rVV10 run on h-boron nitride, [1-100]–[0001] shear strain: +3% finished: energy difference ΔE with respect to the unstrained lattice = 0.125 meV/atom, shear stress component = 0.144 GPa
DFT-r2SCAN run on NaIrTe2 in P63/mmc, biaxially strained by -1.5% in the (0001) plane finished: energy difference ΔE with respect to the unstrained lattice = 5.126 meV/atom, ⟨σ∥⟩ (tension positive) = -2.122 GPa
DFT-r2SCAN run on aluminum phosphide (AlP) in P42/mnm, uniaxial [001] strain of +3%, laterally clamped finished: energy difference ΔE with respect to the unstrained lattice = 9.989 meV/atom, axial stress under uniaxial loading (tensile positive) = 4.869 GPa
DFT-r2SCAN run on BeZnSTe in R3m, +1.6% [0001] uniaxial strain finished: energy difference ΔE with respect to the unstrained lattice = 2.064 meV/atom, axial stress under uniaxial loading (tensile positive) = 1.976 GPa
r²SCAN+rVV10 run on moganite (silica) in C2/c, biaxially strained by +3% in the (100) plane finished: energy difference ΔE with respect to the unstrained lattice = 4.410 meV/atom, ⟨σ∥⟩ (tension positive) = 1.841 GPa
rVV10 run on Al2Te5 in Cmc21, -1% biaxial strain in the (001) plane finished: energy difference ΔE with respect to the unstrained lattice = 1.145 meV/atom, ⟨σ∥⟩ (tension positive) = -0.557 GPa
DFT-r2SCAN run on ordered Sn0.5Ge0.5S0.5Se0.5 in R3m, +4.5% biaxial strain parallel to (0001), zero out-of-plane strain finished: energy difference ΔE with respect to the unstrained lattice = 31.17 meV/atom, ⟨σ∥⟩ (tension positive) = 4.238 GPa
DFT-PBEsol run on Ba3Sc2Cu2O5S2 in I4/mmm, -1.5% [001] uniaxial strain finished: energy difference ΔE with respect to the unstrained lattice = 0.855 meV/atom, axial stress under uniaxial loading (tensile positive) = -1.129 GPa
PET-OMAD-S (machine-learned potential) run on Ca6PtAg in Amm2, +0.75% [010] uniaxial strain finished: energy difference ΔE with respect to the unstrained lattice = 0.130 meV/atom, axial stress under uniaxial loading (tensile positive) = 0.186 GPa
WC run on wurtzite ZnSe in P63mc, +3.6% shear strain between [11-20] and [1-100] finished: energy difference ΔE with respect to the unstrained lattice = 2.043 meV/atom, shear stress component = 0.808 GPa
GFN1-xTB (tight binding) run on SnGe in Imm2, +2.25% shear strain between [010] and [100] finished: energy difference ΔE with respect to the unstrained lattice = 0.921 meV/atom, shear stress component = 0.463 GPa
DFT-PBEsol run on 2-manganese tetraphosphide, biaxially strained by +2% in the (010) plane finished: energy difference ΔE with respect to the unstrained lattice = 13.87 meV/atom, ⟨σ∥⟩ (tension positive) = 7.505 GPa
r²SCAN+D3(BJ) run on ordered Ga0.5Al0.5Se0.5S0.5 in P3m1, -3% biaxial strain parallel to (0001), zero out-of-plane strain finished: energy difference ΔE with respect to the unstrained lattice = 20.24 meV/atom, ⟨σ∥⟩ (tension positive) = -4.869 GPa
PET-MAD-S 1.6 (machine-learned potential) run on iridium (Ir), -0.8% [110] uniaxial strain finished: energy difference ΔE with respect to the unstrained lattice = 1.253 meV/atom, axial stress under uniaxial loading (tensile positive) = -3.698 GPa
DFT-PBEsol run on Na2GeBr2Cl2 in Cmmm, +3% [010] uniaxial strain finished: energy difference ΔE with respect to the unstrained lattice = 2.124 meV/atom, axial stress under uniaxial loading (tensile positive) = 0.826 GPa
DFT-PBEsol run on Sc3In3GaN7 in R3m, -0.5% biaxial strain in the (0001) plane finished: energy difference ΔE with respect to the unstrained lattice = 0.817 meV/atom, ⟨σ∥⟩ (tension positive) = -2.294 GPa